Q: What does DFT-PBE give for PdPtTe2Se2 (space group P3m1)?
A: The density of states N(E) averaged over approximately EF ± 0.4 eV is 0.383 states/eV per atom.

Q: What does DFT (LDA) give for CoNiSi4 (space group P4/mmm)?
A: The density of states N(E) averaged over approximately EF ± 0.4 eV is 0.208 states/eV per atom.

Q: What does PBE+D3(BJ) give for WVSe4 (space group P-6m2)?
A: The density of states N(E) averaged over approximately EF ± 0.4 eV is 0.292 states/eV per atom, the spin polarisation near the Fermi level is -19.88 % and the largest on-site spin moment is 0.838 μ_B.

Q: What does DFT (r2SCAN) give for a neutral Lu monovacancy in LuPd3 (space group Pm-3m) (32-site supercell) (remark: doubtful)?
A: The density of states N(E) averaged over approximately EF ± 0.4 eV is 0.629 states/eV per atom.

Q: What does DFT (r2SCAN) give for neutral interstitial N in HfZrCrN3 (space group P3m1) (36-site supercell)?
A: The density of states N(E) averaged over approximately EF ± 0.4 eV is 0.233 states/eV per atom, the spin polarisation near the Fermi level is 6.07 %, the net magnetic moment of the simulation cell (spin only) is 0.774 μ_B and the largest on-site spin moment is 2.291 μ_B.

Task: estimate the rev-vdW-DF2 result for neutral antisite W on the Mo sublattice (site 1 of 2) in NbWMo2S8 (space group P3m1) (36-site supercell).
Answer: density of states N(E) averaged over approximately EF ± 0.4 eV 0.187 states/eV per atom

Q: What does DFT (r2SCAN) give for a neutral Si monovacancy (site 3 of 4) in Ir2PtNiSi4 (space group Pm) (32-site supercell)?
A: The density of states N(E) averaged over approximately EF ± 0.4 eV is 0.274 states/eV per atom.

Q: What does DFT (LDA) give for NbVC (space group P3m1) (remark: doubtful: the average over energy may be far from the value at the Fermi level itself, and can even change the other way)?
A: The density of states N(E) averaged over approximately EF ± 0.4 eV is 0.643 states/eV per atom.

Task: estimate the AM05 result for Be3La2As3P (space group Amm2).
Answer: density of states N(E) averaged over approximately EF ± 0.4 eV 0.214 states/eV per atom

Task: estimate the SCAN result for L12 PtAu3 (space group Pm-3m) (remark: doubtful).
Answer: density of states N(E) averaged over approximately EF ± 0.4 eV 0.435 states/eV per atom

Task: estimate the r2SCAN+rVV10 result for Fe5Pt2Ni3 (space group P4/mmm).
Answer: density of states N(E) averaged over approximately EF ± 0.4 eV 0.654 states/eV per atom, spin polarisation near the Fermi level -54.42 % and largest on-site spin moment 3.074 μ_B

Task: estimate the DFT (LDA) result for Ta2ZrPtSe8 (space group C2).
Answer: density of states N(E) averaged over approximately EF ± 0.4 eV 0.518 states/eV per atom

Q: What does DFT-PBEsol give for RuPd2NiGe2 (space group P-4m2)?
A: The density of states N(E) averaged over approximately EF ± 0.4 eV is 0.719 states/eV per atom.

Q: What does DFT-PBE give for fluorite-type CoSi2?
A: The density of states N(E) averaged over approximately EF ± 0.4 eV is 0.361 states/eV per atom.

Task: estimate the r2SCAN+D3(BJ)-ATM result for H substituting for O in tetragonal SnO (12.5% H doping, -0.75% biaxial strain in the (001) plane).
Answer: density of states N(E) averaged over approximately EF ± 0.4 eV 0.171 states/eV per atom

Q: What does LAK give for Mo4FeCoB4 (space group P4/m)?
A: The density of states N(E) averaged over approximately EF ± 0.4 eV is 0.487 states/eV per atom, the spin polarisation near the Fermi level is 3.33 % and the largest on-site spin moment is 2.621 μ_B.

Q: What does PBE+D3(BJ)+SOC give for Au substituting for Zn in Cu4Zn (space group I4/m) (25% Au)?
A: The density of states N(E) averaged over approximately EF ± 0.4 eV is 0.294 states/eV per atom.

Q: What does DFT-PBEsol give for Ni substituting for Sc in CsCl-type ScAl (1 out of 16)?
A: The density of states N(E) averaged over approximately EF ± 0.4 eV is 0.512 states/eV per atom.

Task: estimate the DFT (r2SCAN) result for Si2GeC (space group P-4m2).
Answer: density of states N(E) averaged over approximately EF ± 0.4 eV 0.155 states/eV per atom

Q: What does PBE+D3(BJ) give for a neutral Ti monovacancy (next to 6 Te) in Ti3Se4Te2 (space group P-3m1) (36-site supercell)?
A: The density of states N(E) averaged over approximately EF ± 0.4 eV is 0.465 states/eV per atom.

Task: estimate the DFT-PBEsol result for Se substituting for As in a sheet of In2AsBi (11.1% Se-doped).
Answer: density of states N(E) averaged over approximately EF ± 0.4 eV 0.250 states/eV per atom

Q: What does DFT-PBEsol give for Si substituting for Ga in fluorite-type PtGa2 (space group Fm-3m) (1 out of 16) (remark: doubtful)?
A: The density of states N(E) averaged over approximately EF ± 0.4 eV is 0.427 states/eV per atom.

Task: estimate the rev-vdW-DF2 result for W3Mo2C2P3 (space group P3m1).
Answer: density of states N(E) averaged over approximately EF ± 0.4 eV 0.379 states/eV per atom

Task: estimate the DFT (LDA) result for Pb substituting for Ge (site 1 of 2) in G-phase Mn6Ni16Ge7 (1 out of 7).
Answer: density of states N(E) averaged over approximately EF ± 0.4 eV 0.693 states/eV per atom, net magnetic moment of the simulation cell (spin only) 23.26 μ_B and largest on-site spin moment 3.512 μ_B

Q: What does DFT-PBEsol give for TaSiC2 (space group P3m1)?
A: The density of states N(E) averaged over approximately EF ± 0.4 eV is 0.400 states/eV per atom.

Task: estimate the DFT-PBEsol result for Pt substituting for Pd in Co3Pd (space group P-6m2) (25% Pt).
Answer: density of states N(E) averaged over approximately EF ± 0.4 eV 0.983 states/eV per atom, spin polarisation near the Fermi level -58.61 %, net magnetic moment of the simulation cell (spin only) 21.3 μ_B and largest on-site spin moment 1.749 μ_B

Q: What does DFT-PBE give for Cu3AsSe4 (space group I-42m)?
A: The density of states N(E) averaged over approximately EF ± 0.4 eV is 0.380 states/eV per atom.

Q: What does DFT-PBEsol give for HfNbCN (space group R3m)?
A: The density of states N(E) averaged over approximately EF ± 0.4 eV is 0.319 states/eV per atom.

Task: estimate the DFT-PBE result for TiMoSi4 (space group F222).
Answer: density of states N(E) averaged over approximately EF ± 0.4 eV 0.373 states/eV per atom

Task: estimate the DFT-PBE result for a neutral S monovacancy in Ti2SeS (space group Imm2) (32-site supercell).
Answer: density of states N(E) averaged over approximately EF ± 0.4 eV 0.514 states/eV per atom

Task: estimate the DFT (r2SCAN) result for HfTa2C3 (space group C2/m).
Answer: density of states N(E) averaged over approximately EF ± 0.4 eV 0.258 states/eV per atom

Task: estimate the DFT-PBE result for P substituting for S in TaMoSSe3 (space group P3m1) (1 out of 4).
Answer: density of states N(E) averaged over approximately EF ± 0.4 eV 0.372 states/eV per atom